DFT results

Compound, Symmetry, System, Theory, Remark, Result
nitrogen loss from adsorbed N2O (N2O* → NO* + N*) on the Ru(0001) slab carrying 1.9 preadsorbed C5H4Me groups per nm², -, 1.59 nm² surface supercell, r²SCAN+rVV10//rev-vdW-DF2, the same calculation in rev-vdW-DF2 missed its lab check on clean surfaces' barriers, activation barrier from the adsorbed reactant 0.20 eV; reverse activation barrier from the separately adsorbed products 2.45 eV; energy of the transition state relative to the gas-phase reactant -1.40 eV
alpha-quartz SiO2, P3221, "Al on Si's site next to interstitial Li, charge +1, spin 1/2, about C1 symmetry, nucleus: Li with 4 O at 1.93 to 2.00 Å, 1 Al at 2.58 Å and 1 Si at 2.59 Å, part of the defect, 3.8 Å from the atom with the most spin", HSE06 hybrid DFT, "HSE06, which gave the structure, may spread the hole too far", isotropic ⁷Li hyperfine coupling a -0.46 MHz; axial ⁷Li hyperfine coupling b (A∥ = a + 2b) 0.52 MHz; quadrupole coupling eQVzz/h of ⁷Li 0.09 MHz; net spin on the atom (in its Voronoi cell) 0.000 electrons
beta-trisilicon tetranitride, P63/m, "(Hf_Si–V_N) defect complex, 3-fold Si-coordinated N site, mean distance 1.74 Å, total magnetic moment 0 μB for q = -1 and 1 μB for q = -2, metastable configuration for q = -1", DD-r²SCAN, -, transition level above valence band (-1/-2) 5.14 eV; transition level below conduction band (-1/-2) 1.81 eV
amorphous In-Zn-O with In:Zn = 1:3, -, "Zn atom (bonded to 4 O at 1.88 to 1.96 Å), defect-free, melt-quenched sample 6", LAK on r²SCAN geometries, "such values missed their lab check; a learned potential made the glass; the sign means little, as η is near 1", quadrupole coupling C_Q of ⁶⁷Zn -14.9 MHz
bare Ir(111), -, "band of the rock of CH3 bonded to N (the 3rd highest in wavenumber of 3 such; one mode per cell) at the reacting site before the step SiMe3* → SiMe2* + Me* (earlier: SiMe3(NMe2) dissociates at its bond to NMe2), 1.0 nm² cell", rev-vdW-DF2, not checked against measurements, "infrared intensity (per cell, field normal to the surface) 0.0 km/mol"
gas-phase dissociative ionization e⁻ + Se(SMe)2 → Se(SMe) + SMe⁺ (rearranged) + 2 e⁻, -, -, ωB97M-V//ωB97X-D3(BJ), not checked against measurements, thermochemical threshold energy at 0 K 9.95 eV
interstitial F beneath the N-terminated (10-11) surface of ε-TaN, -, "F coverage 4.8 atoms/nm² (4 per cell), most weakly bound atom at its most stable subsurface site within 2.15 Å of the surface, the rest staying adsorbed", rev-vdW-DF2, "this method missed its lab check on pure metals; metastable, as a structure with a displaced host atom lies lower", energy relative to F on the surface 3.79 eV
aluminium nitride (AlN), -, "Sr_Al defect, spin-polarized, total moment 1 μB at charge state 0 and 0 μB at charge state -1", HISS, such values missed their lab check, vertical emission energy if radiative (electron capture at charge 0) 3.91 eV; vertical photoionization energy (electron release from charge -1) 5.79 eV; vertical emission energy if radiative (hole capture at charge -1) 0.83 eV; vertical photoionization energy (hole release from charge 0) 2.71 eV